Computed values

A substitutional lanthanum dopant in diamond (carbon) (neutral, 1 unpaired electron) was studied in PBEsol (partly with r2SCAN force constants) + T-matrix and Boltzmann transport (remark: the same calculation in r2SCAN missed its lab check; leaves out scattering by the defect's spin or reorientation; rough, as its electronic state depends on the k-points; the force constants are rough; sensitive to a small gap between the defect's levels), where its defect concentration for a 10% reduction in lattice thermal conductivity at 300 K equals 1.1e+18 per cm³ and its defect concentration for a 50% reduction in lattice thermal conductivity at 300 K equals 1.3e+19 per cm³.

Within r2SCAN + T-matrix and Boltzmann transport, substitutional phosphorus on the zinc site in zincblende zinc(II) selenide in F$\bar{4}$3m (charge +1, no free-carrier scattering) (remark: this method missed its lab check on dopants that give free carriers; the defect's scattering is probably a little low) is found to have a defect concentration for a 10% reduction in lattice thermal conductivity at 300 K of 3e+18 per cm³ and a defect concentration for a 50% reduction in lattice thermal conductivity at 300 K of 7.6e+19 per cm³.